RPBE on rescaled PBEsol geometries predicts that the A step (close-packed, with a square microfacet) on the (111) surface of CoSi2 (fluorite structure, unreconstructed, one layer high) (remark: the same calculation in r2SCAN+rVV10 missed its lab check) has a ratio of step energies (this one's per length to that of the B step (close-packed, with a triangular microfacet)) of 1.57 and a step formation energy per length (extrapolated to an isolated step from terraces 5.4 to 15.2 Å wide) of 210.4 meV/Å.